alpha-quartz SiO2 (space group P3221), Nb on Si's site, charge 0, spin 1/2, about C2 symmetry, nucleus: O with 2 Si at 1.62 Å, 3.49 Å from the atom with the most spin, mean of 2 alike by DD-PBE0 on HSE06 geometries → isotropic ¹⁷O hyperfine constant A<sub>iso</sub> -1.46 MHz, b(¹⁷O) in A∥ = a + 2b -0.35 MHz, eQV_zz/h at the ¹⁷O nucleus -5.47 MHz, Voronoi spin population of the atom 0.003 electrons
monoclinic HfO<sub>2</sub>, Hf self-interstitial, charge +1, spin 1/2, about C1 symmetry, nucleus: O with 4 Hf at 2.11 to 2.23 Å, 2.14 Å from the atom with the most spin by r²SCAN on HSE06 geometries (remark: in a test radical the isotropic part was over 25% off the all-electron value) → isotropic ¹⁷O hyperfine constant A<sub>iso</sub> -4.08 MHz, b(¹⁷O) in A∥ = a + 2b -4.43 MHz